First-principles data

Compound & Functional & Calculated band gap [eV] \\
\hline
half-Heusler MgPtSb & r2SCAN+rVV10 & 0.0 \\